DFT results

Crystal  Symmetry  Case  Theory  Remark  Result
hexagonal HfZr2  P6/mmm  (0001)-plane biaxial strain: -0.5%  rev-vdW-DF2  -  density of states within about 0.2 eV of the Fermi level 0.757 states/eV per atom; mean Fermi velocity 3.900 10⁵ m/s; energy relative to the unstrained cell 0.797 meV/atom; mean in-plane stress, positive in tension -1.218 GPa
MnNiPdS6  P312  -  r2SCAN+rVV10  not the ground state  lowest optical phonon at the zone centre (negative if imaginary) 128.5 cm⁻¹
tetragonal ScCu2Si2  I4/mmm  -  HISS  -  density of states within about 0.2 eV of the Fermi level 0.160 states/eV per atom
tetragonal Rb5AuI4  I4/mmm  (001)-plane biaxial strain: +0.5%  HSE  -  theoretical band gap 3.5 eV
orthorhombic TaNbBi2O10  Amm2  -  LDA  -  theoretical smallest direct gap 1.646 eV
monoclinic Lu4S4TeSe  C2/m  -  PET-MAD-S 1.6 (machine-learned potential)  without LO-TO splitting  top optical phonon 326 cm⁻¹
Cs2PoBrCl5  I4mm  -  LDA  -  hole mass (harmonic mean over directions) 2.099 m_e
tetragonal Cs2CdO2  I4/mmm  constrained to the Rb2CdO2 lattice  HSE  -  theoretical band gap 3.1 eV